Computed values

Q: What does r2SCAN give for TaWMoCr [F-43m]?
A: The colour CIELAB (L*) is 79, the colour CIELAB (a*) is 2, the colour CIELAB (b*) is -3 and the colour CIELAB (C*) is 3.